Calculated properties

antimony triazide (P-1) | r2SCAN+SOC | hole-band spin splitting 0.00 meV | valence-band spin-splitting coefficient α 0.00 eV Å | CB spin splitting 0.00 meV | conduction-band spin-splitting coefficient α 0.00 eV Å
barium silver germanide Ba$_6$Ag$_5$Ge (Immm) | r²SCAN | density of states at the Fermi energy 0.78 per eV per atom